Simulation summary

rev-vdW-DF2 gives Al(CH3CH(CH2)CH3)2(iPr-amd) adsorbed on Al/Co-terminated CoAl(110) (iPr-amd: N,N'-diisopropylacetamidinate) a shortest Al–Co bond length between adsorbate and surface of 2.45 angstrom, a shortest Al(adsorbate)–Al(surface) bond length of 2.75 angstrom, a shortest C–Co bond length between adsorbate and surface of 2.12 angstrom, a shortest H–Co bond length between adsorbate and surface of 1.72 angstrom, a shortest N–Al bond length between adsorbate and surface of 2.02 angstrom and a shortest N–Co bond length between adsorbate and surface of 2.20 angstrom.